{"formula": "GaHg3Sr", "sg": "I4mm, tetragonal", "case": "uniaxial [100] strain of +0.75%", "xc": "r²SCAN", "density of electronic states g(E) within roughly 0.2 eV on either side of the Fermi level [states/eV per atom]": 0.414, "strain-induced change in total energy [meV atom⁻¹]": 0.148, "σ_uniaxial (tensile > 0) [GPa]": 0.289}
{"formula": "Ru2Ta", "sg": "I4/mmm, tetragonal", "xc": "HISS+SOC", "density of electronic states g(E) within roughly 0.2 eV on either side of the Fermi level [states/eV per atom]": 0.398, "⟨vF⟩ [10⁵ m/s]": 6.113}
{"formula": "AgMoHf2", "sg": "P4/mmm, tetragonal", "xc": "r2SCAN+SOC", "density of electronic states g(E) within roughly 0.2 eV on either side of the Fermi level [states/eV per atom]": 0.751, "⟨vF⟩ [10⁵ m/s]": 4.097}
{"formula": "PbCuRh2", "sg": "Fm-3m, cubic", "xc": "LDA+SOC", "density of electronic states g(E) within roughly 0.2 eV on either side of the Fermi level [states/eV per atom]": 0.379, "⟨vF⟩ [10⁵ m/s]": 5.173}